crystal & symmetry & method & result \\
\hline
Ba5Sb2OSe & P4/mmm & r2SCAN+rVV10 & conduction-band density-of-states effective mass 0.34 m₀; effective density of states in the conduction band at 300 K 4.9e+18 per cm³; energy separation to the next conduction band 0.28 eV; effective mass (holes) 0.36 m₀; density of states effective mass of holes 0.88 m₀; N_v at 300 K 2.1e+19 per cm³ \\
Y3Ni2Ge4 & C2/m & r2SCAN & electric field gradient V_zz at Ni -2.00 ×10²¹ V/m²; EFG asymmetry parameter η at the Ni site 0.73; magnitude of the Ni quadrupole coupling constant 7.84 MHz; highest nuclear quadrupole resonance frequency of nickel 4.25 MHz \\
IrSrRbCl6 & P312 & r2SCAN+rVV10 shifted to the HSE06 gap & optical absorption edge at 1 μm⁻¹ (direct transitions only) 3.90 eV; calculated optical absorption onset relative to E_g 0.13 eV; optical absorption edge at 10 μm⁻¹ (direct transitions only) 5.83 eV; linear absorption coefficient (direct transitions, 589 nm) 0.00 per μm; ideal solar cell efficiency η (thickness L = 0.5 μm, direct absorption) 0.1 % \\
Nb4Ir5Sb5 & I-4 & r2SCAN & 5p orbital population per Sb atom (occupied states) 3.4; occupied Sb 5p band center relative to the valence band maximum -3.48 eV \\
Cu2In2Te3S & C2 & r2SCAN+rVV10 & ΔE(VB1–VB2) 0.01 eV \\
TaTiCa2O6 & C2/m & r2SCAN+U & avg. Bader vol. (Ca) 11.9 Å3; avg. Bader vol. (Ti) 7.9 Å3; avg. Bader vol. (Ta) 8.8 Å3; avg. Bader vol. (O) 13.2 Å3 \\
NiNbHfSi2 & C2/m & r2SCAN & calculated band gap with SOC 0.00 eV \\
SmNiP & P63/mmc & r2SCAN & electronic DOS at the Fermi energy 0.56 per eV per atom \\
Au2Pd5La & I4/mmm & r2SCAN & electronic DOS at the Fermi energy 0.26 per eV per atom \\
Ca4BiAsI2 & P2/m & r2SCAN+rVV10 & magnitude of the As quadrupole coupling constant 25.5 MHz; highest nuclear quadrupole resonance frequency of arsenic 14.1 MHz \\
AgPtCa4 & P4/mmm & r2SCAN & DOS at the Fermi level (SOC included) 0.44 per eV per atom \\
MnKF3 & Pnma & r2SCAN+U & avg. Bader vol. (K) 18.6 Å3; avg. Bader vol. (Mn) 9.6 Å3; avg. Bader vol. (F) 14.9 Å3 \\
AlNi9Cr2 & P4/mmm & r2SCAN & avg. Bader vol. (Cr) 9.7 Å3; avg. Bader vol. (Ni) 11.9 Å3; avg. Bader vol. (Al) 5.0 Å3 \\
SnTi9O20 & C2/m & HSE06 & calculated band gap with SOC 3.44 eV \\
U3HfSb5 & P63/mcm & r2SCAN+rVV10 & U 6d contribution to N(E_F) in states per eV per U atom 0.23; U 5f contribution to N(E_F) in states per eV per U atom 0.91; Hf 5d contribution to N(E_F) in states per eV per Hf atom 0.55; Sb 5s contribution to N(E_F) in states per eV per Sb atom 0.013; Sb 5p contribution to N(E_F) in states per eV per Sb atom 0.22 \\
CrHf2B2 & P4/mbm & r2SCAN & resistivity–mean free path product along the worst axis 44.6 ×10⁻¹⁶ Ω m² \\
LaVSi & P4/nmm & r2SCAN & resistivity–mean free path product along the worst axis 51.1 ×10⁻¹⁶ Ω m² \\
WPaFe2O8 & I-4m2 & r2SCAN+U & average electron effective mass 3.90 m₀ \\
WMnBiO6 & Cc & r2SCAN+U & average manganese spin moment with its induced spin polarisation included 4 Bohr magnetons \\
Ta2CoB2 & Immm & r2SCAN & electronic DOS at the Fermi energy 0.38 per eV per atom \\
C8H6O2N2S4 & P-1 & r2SCAN+rVV10 & average electron effective mass 1.10 m₀ \\
CuSbS2 & Cc & r2SCAN & mean atoms-in-molecules (AIM) charge on Cu 0.52 e; mean atoms-in-molecules (AIM) charge on Sb 1.16 e; mean atoms-in-molecules (AIM) charge on S -0.84 e \\
Er5S7 & C2/m & r2SCAN & second-order elastic constant C46 -0.6 GPa \\
Sn2MnF6 & C2/c & r2SCAN+U & paramagnetic Curie temperature θ_p 2.6 K \\